Simulation summary

We ran r²SCAN+rVV10 on Ga₅As₃Te₃ [#25] and found that its C44 is 41.6 GPa, its C55 is 43.7 GPa and its C66 is 18.9 GPa. We ran DFT-r2SCAN on Al₂Hf₅C₃ [#166] and found that its C11 is 339 GPa, its C12 is 72.5 GPa, its C13 is 73.1 GPa, its C33 is 288 GPa, its C44 is 119 GPa and its C14 is -0.3 GPa. When η-carbide-type Cu₃Ti₃O is calculated with DFT-r2SCAN, the C11 is 296 GPa, the C12 is 103 GPa and the C44 is 74.0 GPa. We ran DFT-r2SCAN on TaNi7P2 [I4/mmm] and found that its C11 is 295 GPa, its C12 is 171 GPa, its C13 is 179 GPa, its C33 is 285 GPa, its C44 is 99.8 GPa and its C66 is 42.4 GPa. We ran DFT-r2SCAN on ZnTi₄SiN₂ [#187] and found that its C11 is 303 GPa, its C12 is 90.2 GPa, its C13 is 111 GPa, its C33 is 295 GPa and its C44 is 114 GPa. We ran DFT-r2SCAN on bøgvadite (Al₄SrBa₂Na₂F₂₀) and found that its C46 is 1.3 GPa. When Co₂Ca₃O₇ [#9] is calculated with r²SCAN+U, the C46 is -0.9 GPa. We ran DFT-r2SCAN on NbRu₂Si [#123] and found that its C11 is 409 GPa, its C12 is 182 GPa, its C13 is 212 GPa, its C33 is 378 GPa, its C44 is 118 GPa and its C66 is 107 GPa. We ran DFT-r2SCAN on AlHfPt₂ [#194] and found that its C11 is 317 GPa, its C12 is 158 GPa, its C13 is 128 GPa, its C33 is 338 GPa and its C44 is 70.3 GPa. We ran DFT-r2SCAN on GaCu₂SeS₂ [#9] and found that its C44 is 22.3 GPa, its C55 is 26.3 GPa, its C66 is 35.2 GPa, its C15 is 11.8 GPa, its C25 is -12.5 GPa and its C35 is -0.4 GPa. When MoHoO₄Br [#2] is calculated with DFT-r2SCAN, the C45 is 1.6 GPa, the C46 is 2.6 GPa and the C56 is 3.8 GPa. When PtLa₃Si₃ [#44] is calculated with DFT-r2SCAN, the C11 is 122 GPa, the C12 is 52.0 GPa, the C13 is 53.3 GPa, the C22 is 119 GPa, the C23 is 46.3 GPa and the C33 is 133 GPa. We ran DFT-r2SCAN on PtRhY [#74] and found that its C44 is 84.7 GPa, its C55 is 89.4 GPa and its C66 is 55.0 GPa. When NiSc [#63] is calculated with DFT-r2SCAN, the C44 is 42.0 GPa, the C55 is 44.4 GPa and the C66 is 27.3 GPa. We ran DFT-r2SCAN on CdNi₄Sc [#216] and found that its C11 is 247 GPa, its C12 is 118 GPa and its C44 is 87.1 GPa. When Ir₂EuP₂ [#154] is calculated with DFT-r2SCAN, the C11 is 204 GPa, the C12 is 125 GPa, the C13 is 107 GPa, the C33 is 265 GPa, the C44 is 69.3 GPa and the C14 is 10.0 GPa.